DFT results

According to r2SCAN, CoB in I4₁/amd has a crystal density of 7.578 g/cm3, an average nearest-neighbor distance ⟨dNN⟩ of 1.920 angstrom, an a-axis lattice constant of 2.930 angstrom, a c of 14.24 angstrom and a shortest Co–X distance (X any atom) of 2.039 angstrom. In the lab, CoB (Pnma) shows a density of 7.25 g/cm³ (291 K).